DFT results

AgGaMgPt (F$\bar{4}$3m), substitutional Li impurity at the Mg site ($\mathrm{Li_{Mg}}$), 1 out of 8
functional: HSE06 hybrid DFT
DOS within ~0.4 eV of E$_F$: 0.273 states/eV per atom

Ga$_5$Mg(1 1 0) (C2/m), film 11.0 angstroms in thickness
functional: BEEF-vdW
remark: doubtful: it includes the strain energy of another functional's geometry
γ$_{surf}$: 0.51 J/m²

HfZr2AlC (Cmc21)
functional: PET-OMat-S (machine-learned potential)
bulk elastic modulus: 128 GPa

Al$_3$Ni$_2$Y (P6/mmm), substitutional Si impurity at the Al site ($\mathrm{Si_{Al}}$) (site 1 of 2), 1 out of 18
functional: r2SCAN meta-GGA
DOS within ~0.4 eV of E$_F$: 0.432 states/eV per atom

N$_2$O$_3$Zr$_8$(1 1 0) (C2/m), film 5.5 angstroms in thickness
functional: DFT (PBEsol)
DOS within ~0.2 eV of E$_F$: 0.885 states/eV per atom

Zr4SnC2As (P-6m2), P substituting for As, 1 in 4
functional: MACE-MPA-0 (machine-learned potential)
substitutional energy: -0.29 eV

AsCrMoP$_3$ (Cm)
functional: HSE06 hybrid DFT
V/N: 13.9 Å3/atom

CSi$_6$Sn(0 1 0) (Cm), film 9.1 angstroms in thickness
functional: TM
work function Φ: 4.69 eV

CaMg5Ag2 (Immm)
functional: r2SCAN meta-GGA
formation energy from the elements: -0.13 eV/atom

Ga$_4$In$_8$P$_7$Sb$_5$ (C2)
functional: HSE06 hybrid DFT
calculated energy gap: 0.61 eV

CuRh$_2$Sc$_4$Zn(10$\bar{1}$0) (R$\bar{3}$m), film 6.6 angstroms in thickness
functional: r2SCAN meta-GGA
γ$_{surf}$: 1.60 J/m²

IrSeSn(1 0 0) (P2$_1$/c), film 11.8 angstroms in thickness
functional: N12-SX
electron affinity: 3.60 eV

CsHPtF6 (C2), Ga substituting for Pt, 1 in 4
functional: r2SCAN meta-GGA
substitutional energy: -4.26 eV

Al$_2$As$_3$Ga$_2$P (Fmm2), substitutional Te impurity at the As site ($\mathrm{Te_{As}}$) (site 1 of 2), 1 out of 12
functional: HSE06 hybrid DFT
substitutional energy: 1.41 eV

LaRh$_2$Ti$_2$(1 0 0) (I4/mmm), film 8.5 angstroms in thickness
functional: r2SCAN+D3(BJ)-ATM+SOC
γ$_{surf}$: 1.90 J/m²

BaLiP (P$\bar{6}$m2)
functional: HSE06 hybrid DFT
calculated minimum direct band gap: 1.371 eV